Task: estimate the PBEsol on HSE06 geometries result for an Au(Ga) center in zinc-blende gallium monoarsenide (charge 0, spin 1, about C3v symmetry, nucleus: As with 4 Ga at 2.45 Å, 6.26 Å from the atom with the most spin, mean of 3 alike) (remark: the ground state is unsure; sensitive to the k-mesh).
Answer: quadrupole coupling eQVzz/h of ⁷⁵As -3.17 MHz and net spin on the atom (in its Voronoi cell) 0.021 electrons